Task: estimate the mBJ result for rhombohedral scandium silver fluoride ScAgF4 in No. 166 (remark: doubtful).
Answer: mean electron effective mass 2.38 m_e

Task: estimate the DFT-PBE result for orthorhombic TiGeO4 in No. 47 (under uniaxial strain of +2% in the [100] direction).
Answer: mean electron effective mass 0.44 m_e

Task: estimate the mBJ result for orthorhombic ordered Sn1.5Ge0.5SiN4 in No. 44 (under +3.38% shear between [001] and [010]).
Answer: mean electron effective mass 0.22 m_e

Task: estimate the GFN1-xTB (tight binding) result for a sheet of Mo4Se7S (+2% biaxial strain in its plane).
Answer: mean electron effective mass 0.57 m_e

Task: estimate the DFT-PBE result for orthorhombic MgGeO2 in No. 36.
Answer: mean electron effective mass 0.41 m_e

Q: What does TPSS give for Cu2AlGaO4 in P-3m1 (-3% biaxial strain in the (0001) plane)?
A: The mean electron effective mass is 0.53 m_e.

Task: estimate the DFT (LDA) result for trigonal ordered WS1.75Se0.25 in No. 156.
Answer: mean electron effective mass 0.52 m_e

Task: estimate the DFT-PBEsol result for tetragonal lanthanum silver titanium oxide LaAgTi2O6 in No. 123 ((001) biaxial strain, ε = +2.4%).
Answer: mean electron effective mass 0.64 m_e